First-principles data

Compound  Symmetry  Case  Method  Remark  Result
W2Mo2S5Se3  Pm  -1.2% uniaxial strain parallel to [100]  PBE+D3(BJ)  -  harmonic average of the effective mass of holes over crystal directions 0.813 m₀; E_strained − E_unstrained 1.822 meV atom⁻¹; σ_uniaxial (tensile > 0) -2.571 GPa
NiCl2  -  sheet  PBEsol  -  valence band maximum below the vacuum level 6.29 eV
Cd4SSe2Te  Cm  -  TASK  -  effective mass of electrons 0.15 m₀
FePt2Ni  P4/mmm  -  EAM (force field)  -  V/N 12.7 Å3/atom
BiRuO3  R3c  -  vdW-DF-cx  -  DOS within ~0.2 eV of EF 0.676 states/eV per atom
MnBi  P63/mmc  (0001) plane strained biaxially by +1.2%  rVV10  doubtful  E_strained − E_unstrained 2.067 meV atom⁻¹
BaAl2HfO6  P4/mmm  at p = 20 GPa  revTPSS  doubtful  harmonic average of the effective mass of holes over crystal directions 1.667 m₀
PbSiC2  P63mc  -  PBE  -  theoretical density 7.495 g/cm3; mean nearest-neighbour (NN) spacing 1.982 angstrom; lattice parameter a 3.417 angstrom; c lattice constant 11.37 angstrom; average distance from the Pb site to its 4 nearest neighbors 2.230 angstrom